First-principles data

- Y3Te5 (space group Pmmm): r2SCAN+rVV10 formation energy from the elements -1.43 eV atom⁻¹
- InGe3As3Se (space group F222), wavelength: 850, thickness: 800, diameter: 10, bias: 2.8, gap: HSE06, bands: hse06: HSE06, with r2SCAN's spin-orbit correction computed photodiode band gap 0.84 eV
- CuPb2 (space group P42/mnm): r2SCAN meta-GGA average interband ε2 from 800 to 2500 nm 30.0, average 700–1350 nm optical absorption per particle volume for a small spherical nanoparticle in water 3.7 μm² per μm³, average 400–700 nm optical absorption per particle volume for a small spherical nanoparticle in water 10.2 μm² per μm³
- orthorhombic CaHfO3 (space group Pnma): an independent-particle absorption spectrum (r2SCAN, shifted to HSE06's gap) computed optical absorption edge minus bandgap 0.13 eV, double refraction for 589 nm light 0.016, n at 589 nm 1.99